DFT results

r²SCAN gives substitutional nitrogen (N_O) near the interface in an amorphous Al2O3-on-InGa3Zn2O8 stack, both layers amorphous (at a depth of 1.1 Å in amorphous InGa3Zn2O8 from interface 1, with 2 Ga and 1 In nearest neighbors) (remark: one site in one model; a metastable level in HSE06; the glass itself may hold the carrier; includes a wider rearrangement of the stack; not converged with the cell's size; the same calculation in HSE06 missed its lab check) a (+2/+1) charge transition level above the a-InGa3Zn2O8 VBM of 1.49 eV and a (+1/0) charge transition level above the a-InGa3Zn2O8 VBM of 1.30 eV.

HISS gives F_i point defect near the interface of a-HfO2 on a-InGa3Zn2O8 (amorphous InGa3Zn2O8 layer, 5.4 Å away from interface 1, bonded to 1 gallium when the charge is +1 and to 2 zinc when it is -1) (remark: one site in one model; a metastable level in HSE06; the glass itself may hold the carrier; includes a wider rearrangement of the stack; involves a charge at which the stack's own anions bond to each other; the defect moves or rebonds away from this site; the same calculation in HSE06 missed its lab check) a (+1/0) charge transition level above the a-InGa3Zn2O8 VBM of 3.17 eV.